{"compound": "bixbyite In2O3", "space_group": "Ia-3", "system": "Ag on In's site, charge -1, spin 1/2, on the In site with 6 O at a mean 2.19 Å, about C2 symmetry, nucleus: In with 6 O at 2.09 to 2.22 Å, 3.43 Å from the atom with the most spin, mean of 2 alike", "method": "HSE", "remark": "the isotropic part lacks core polarization", "isotropic ¹¹⁵In hyperfine coupling a [MHz]": -17.9, "axial ¹¹⁵In hyperfine coupling b (A∥ = a + 2b) [MHz]": 0.36}